Calculated properties

- CH3C(C)OH adsorbed on the Ru(0001) surface: rev-vdW-DF2 nearest surface Ru distance from adsorbate C 2.02 angstrom, r_max(C–C), adsorbate-internal bonds 1.49 angstrom, C–H bond distance in the adsorbate 1.10 angstrom, C–O bond distance in the adsorbate 1.34 angstrom, O–H bond distance in the adsorbate 0.99 angstrom
- Pt5TlAs [P4/mmm], r2SCAN structure: LAK areal ballistic conductance for transport normal to the (001) plane 0.217 ×10¹⁵ S/m², areal ballistic conductance for transport normal to the (100) plane 0.171 ×10¹⁵ S/m², areal ballistic conductance for transport normal to the (110) plane 0.184 ×10¹⁵ S/m², areal ballistic conductance for transport normal to the (101) plane 0.192 ×10¹⁵ S/m², areal ballistic conductance for transport normal to the (111) plane 0.192 ×10¹⁵ S/m²
- PtTiSi [Pnma], structure optimized with r2SCAN, axes chosen so that c > a > b: LAK areal ballistic conductance for transport normal to the (111) plane 0.0820 ×10¹⁵ S/m²
- the gas-phase dissociative ionization e⁻ + YI2(OH) → YI2 + OH⁺ + 2 e⁻: B2GP-PLYP-D3(BJ)//ωB97X-D3(BJ) (remark: not checked against measurements) reaction threshold energy from thermochemistry at 0 K 18.41 eV
- a 2-atom Ir cluster on monolayer WSe2, unreacted with the surface: r²SCAN+rVV10 (remark: this method missed its lab check; rests on an intact structure that is metastable against reacting with the surface; its magnetic state differs between methods; the flat form isn't level) energy of the heaped or upright form less the flat-lying form -0.26 eV
- amorphous Si3N4 surface with 4.3 F/nm² and 4.3 NH/nm², etch step (*N)2SiF2 + CH3F(g) → (*N)SiF3 + *N(CH3) (CH3F breaking the Si-N back bond; once the site has reacted with 1 HF), attack on the 1.72 Å bond of the Si with pre-reaction bonds to F (1.58, 1.58 Å) and N (1.72, 1.74 Å), in a cell of 1.16 nm²: transition-state theory on rev-vdW-DF2//r²SCAN+rVV10 (remark: r2SCAN+rVV10 missed its lab check on barriers; its edge-sharing tetrahedra may be unusually reactive; one patch of a glass that a learned potential made; one site of one small amorphous model; the surface is metastable, as it has a lower form) log₁₀ of the barrier-crossing rate (s⁻¹ per free site) from the gas phase at 25 °C and 1 Torr -36.2, log₁₀ of the barrier-crossing rate (s⁻¹ per free site) from the gas phase at 250 °C and 1 Torr -19.8, log₁₀ of the barrier-crossing rate (s⁻¹ per free site) from the gas phase at 600 °C and 1 Torr -10.8, decadic logarithm of the barrier-crossing rate constant in s⁻¹ from the adsorbed state at 25 °C -32.3, decadic logarithm of the barrier-crossing rate constant in s⁻¹ from the adsorbed state at 250 °C -13.7, decadic logarithm of the barrier-crossing rate constant in s⁻¹ from the adsorbed state at 600 °C -3.8
- adsorbed GeF4 on hydroxylated alpha-Al2O3(0001), 15.3 bridging OH/nm², molecular adsorbate, areal density 0.73 nm⁻²: ωB97M-V//r²SCAN+rVV10 (remark: not checked against measurements) binding energy to the surface (negative if bound) -1.38 eV
- amorphous ternary oxide containing indium and gallium in a mole ratio of 2 to 1, In atom (bonded to 6 O at 2.07 to 2.25 Å), melt-quench model no. 2, without defects: LAK on r²SCAN geometries (remark: such values missed their lab check, which had only other elements; a learned potential made the glass) ¹¹⁵In nuclear quadrupole coupling constant (C_Q) -244 MHz
- amorphous In-Ga-Zn oxide (In:Ga:Zn = 1:1:4), O atom (neighbours Ga at 1.82 Å (which has 4 O), Zn at 1.92 Å (4 O), In at 2.15 Å (4 O); 2.68 Å from the defect) at an O vacancy (charge +2; the missing O was bonded to 2 Ga and 1 Zn; nearest metals Zn at 2.6 Å, Ga at 3.0 Å, Zn at 3.1 Å, Ga at 3.1 Å and In at 3.1 Å): r²SCAN with a full core hole (remark: such values missed their lab check; a learned potential made the glass; includes a lasting rearrangement of the glass) oxygen K-edge absorption threshold shift ΔE relative to the same atom in the absence of the defect -0.29 eV, O K-edge absorption centroid shift relative to the same atom without the defect -0.03 eV
- a-SiO2 with an OH site density of 4.1 sites/nm², reaction O-H* + RuCp2 → O-Ru(C5H5)* + CpH (RuCp2 = bis(cyclopentadienyl)ruthenium) at a full inhibitor layer of trimethoxy(propyl)silane (bound by Si(nPr)(OMe)3 + H* → SiC5H13O2* + CH4O; 2.8 per nm²), less one molecule per cell,, A = 1.45 nm², P = 10 Pa: transition-state theory on r²SCAN+rVV10 (remark: not checked against measurements; one patch of a glass that a learned potential made; the slab has a lower form; with estimated vibrations) Arrhenius activation energy at 250 °C, relative to the adsorbed state 2.42 eV, log10 A (s⁻¹), reaction from the adsorbed state, 250 °C 11.6, log k (base 10, k in s⁻¹) for the surface reaction from the adsorbed state at 250 °C -11.8, base-10 logarithm of the reverse rate coefficient in s⁻¹ at 250 °C 5.0, Arrhenius activation energy for desorption of the gaseous product at 250 °C 0.92 eV, log10 A (s⁻¹) for desorption of the gaseous product at 250 °C 18.0
- osmium [P6_3/mmc], freestanding [10-10]-oriented nanowire, 0.48 nm in diameter,, 6 atoms per unit cell: r2SCAN (remark: not checked against measurements; magnetic here, unlike the bulk, perhaps spuriously) energy per atom relative to the bulk crystal at 0 K 2.917 eV per atom, excess energy per unit nominal surface area at 0 K 3.96 J/m²
- 4H-carborundum [P6_3mc], nearest-neighbor O_{C}–V_{Si} pair, 4H polytype, charge +1, spin 3/2, on the hexagonal site of C and the quasi-cubic site of Si, about Cs symmetry, nucleus: C with 4 Si at 1.88 to 1.90 Å, 2.9 Å from the atom with the most spin, mean of 4 alike: HSE06 (remark: a state with opposed spins is lower; not HSE06's ground state) ¹³C isotropic hyperfine parameter a_iso 6.97 MHz, anisotropic ¹³C HFC A_aniso (A∥ = A_iso + 2A_aniso) 1.60 MHz, net unpaired spin inside the atomic Voronoi polyhedron 0.044 electrons, N_s↑ − N_s↓ in the atom's PAW sphere 0.004 electrons, p-orbital spin population in the atom's PAW sphere 0.024 electrons
- diamond (carbon), nearest-neighbor N_{C}–V_{C} pair, most stable configuration of each charge state: DD-r²SCAN acceptor level (0/1-) above E_v 2.80 eV, pressure dependence of the (0/-1) level above E_V, d(E_T − E_V)/dP -2 meV/GPa, shift per unit pressure of the (0/-1) trap depth measured from the conduction band edge, E_C − E_T 7 meV/GPa
- TiN(111), with a full layer of NH in the places of the next N, surface N atom (bonded to H and 3 Ti, and to Hf of the adsorbate; 0.1 Å above the adsorbate-free surface's top heavy atom; one of 2 alike) beside the adsorbed product of the step N-H* + Hf(NMe2)4 → N-Hf(NMe2)3* + HNMe2, coverage 1.08 per nm²: r²SCAN ΔSCF on r²SCAN+rVV10 geometries (remark: its lab check passed, but had no case like this; an idealized termination; the product may have lower forms) nitrogen 1s electron binding energy below the Fermi level after calibration against a single experimental peak 396.92 eV, N 1s binding energy shift relative to the substrate peak -0.30 eV, N 1s CLS in the initial-state approximation, relative to the substrate peak -0.81 eV, final-state contribution to the N 1s core-level shift relative to the substrate peak 0.51 eV
- nickel monoaluminide [Pm-3m], uniaxial tension along [111] superimposed on a constant hydrostatic tensile stress of 2 GPa, other stress components relaxed, stress and strain relative to the hydrostatic state: r2SCAN (remark: not checked against measurements; approximate; only a few wavevectors were tested) critical true stress σ_c (phonon instability occurs first) 21.4 GPa, nominal tensile strain at the onset of instability 12.0 %
- cyclo[CH2CH2CH2CH2CH2] adsorbed on Al-terminated RuAl(100): detailed balance with unit sticking on optB88-vdW//rev-vdW-DF2 (remark: the same calculation in rev-vdW-DF2 missed its lab check on binding energies) log10(k_des/s⁻¹) at 200 °C 10.8, log10(k_des/s⁻¹) at 300 °C 11.6, log10(k_des/s⁻¹) at 400 °C 12.1